DFT results

r2SCAN run on LuCuAs2 in P4/nmm finished: magnitude of the Cu quadrupole coupling constant = 5.58 MHz, frequency of the uppermost Cu NQR line = 2.79 MHz
r2SCAN run on Zr2Fe15Al2 in R-3m finished: magnitude of the Al quadrupole coupling constant = 3.48 MHz, frequency of the uppermost Al NQR line = 1.04 MHz
r2SCAN run on RbNaRuO3 in C2/c finished: magnitude of the Na quadrupole coupling constant = 1.37 MHz, frequency of the uppermost Na NQR line = 0.768 MHz, V_zz at the Ru nucleus = -29.9 ×10²¹ V/m², asymmetry parameter η of the Ru EFG tensor = 0.16, magnitude of the Ru quadrupole coupling constant = 332 MHz, frequency of the uppermost Ru NQR line = 99.2 MHz
r2SCAN run on ScTiSn in P4/nmm finished: magnitude of the Ti quadrupole coupling constant = 1.45 MHz, frequency of the uppermost Ti NQR line = 0.310 MHz, V_zz at the Sn nucleus = -0.55 ×10²¹ V/m², asymmetry parameter η of the Sn EFG tensor = 0.00
r2SCAN run on LaScGe3 in P6_3/mmc finished: magnitude of the Sc quadrupole coupling constant = 1.92 MHz, frequency of the uppermost Sc NQR line = 0.410 MHz, V_zz at the Ge nucleus = -3.23 ×10²¹ V/m², asymmetry parameter η of the Ge EFG tensor = 0.08, magnitude of the Ge quadrupole coupling constant = 15.3 MHz, frequency of the uppermost Ge NQR line = 2.55 MHz
r2SCAN run on CaAuAl in Pnma finished: magnitude of the Al quadrupole coupling constant = 3.08 MHz, frequency of the uppermost Al NQR line = 0.844 MHz
r2SCAN+rVV10 run on RbKNbBr6 in P-31c finished: magnitude of the K quadrupole coupling constant = 1.34 MHz, frequency of the uppermost K NQR line = 0.669 MHz, V_zz at the Nb nucleus = 14.1 ×10²¹ V/m², asymmetry parameter η of the Nb EFG tensor = 0.02, magnitude of the Nb quadrupole coupling constant = 109 MHz, frequency of the uppermost Nb NQR line = 18.1 MHz
r2SCAN run on SrIrV2O8 in P-3m1 finished: magnitude of the V quadrupole coupling constant = 1.03 MHz, frequency of the uppermost V NQR line = 0.212 MHz
r2SCAN run on TaCoAl5 in P4/mmm finished: magnitude of the Co quadrupole coupling constant = 29.9 MHz, frequency of the uppermost Co NQR line = 6.40 MHz
r2SCAN run on Zr2NbAl in P4/mmm finished: magnitude of the Nb quadrupole coupling constant = 33.2 MHz, frequency of the uppermost Nb NQR line = 5.53 MHz, V_zz at the Al nucleus = -1.41 ×10²¹ V/m², asymmetry parameter η of the Al EFG tensor = 0.00, magnitude of the Al quadrupole coupling constant = 4.99 MHz, frequency of the uppermost Al NQR line = 1.50 MHz
r2SCAN+U run on Cs2PuI6 in Fm-3m finished: magnitude of the I quadrupole coupling constant = 264 MHz, frequency of the uppermost I NQR line = 79.1 MHz
r2SCAN run on Pd2CuZn in P4/mmm finished: magnitude of the Cu quadrupole coupling constant = 2.67 MHz, frequency of the uppermost Cu NQR line = 1.34 MHz, V_zz at the Zn nucleus = 0.41 ×10²¹ V/m², asymmetry parameter η of the Zn EFG tensor = 0.00, magnitude of the Zn quadrupole coupling constant = 1.20 MHz, frequency of the uppermost Zn NQR line = 0.359 MHz
r2SCAN run on Mg2Pt9Sb in P4/mmm finished: magnitude of the Sb quadrupole coupling constant = 86.8 MHz, frequency of the uppermost Sb NQR line = 26.0 MHz
r2SCAN run on YbY2RhPd2Pb3 in Amm2 finished: magnitude of the Pd quadrupole coupling constant = 218 MHz, frequency of the uppermost Pd NQR line = 65.3 MHz
r2SCAN run on SrNi2Rh3 in P6/mmm finished: magnitude of the Ni quadrupole coupling constant = 3.17 MHz, frequency of the uppermost Ni NQR line = 1.59 MHz, V_zz at the Rh nucleus = 3.45 ×10²¹ V/m², asymmetry parameter η of the Rh EFG tensor = 0.26
r2SCAN+rVV10 run on Sr6N3I2Cl in P-3m1 finished: magnitude of the Cl quadrupole coupling constant = 1.71 MHz, frequency of the uppermost Cl NQR line = 0.855 MHz